Within DFT (PBE), Cs4SnTe2S2 (Cmm2) (remark: doubtful: it includes the strain energy of another functional's geometry) is found to have an E_mix (ref. Cs4SnS4 and Cs4SnTe4, both P-43m) of 19.36 meV atom⁻¹. Within DFT (LDA), the (111) facet of CaF2-type NiSi2 (9.4 Å slab) is found to have a work function of 4.74 eV. When NiSi2 (Fm-3m) is measured, the work function is 5.03 eV. The (110) facet of Ni2CuZn (Fm-3m) (4.0 Å slab) was studied in DFT (PBE), where its surface energy σ equals 1.55 J m-2. Cs2InAlBr4Cl2 (I4/mmm) was studied in DFT (PBE), where its enthalpy of formation equals -1.49 eV per atom.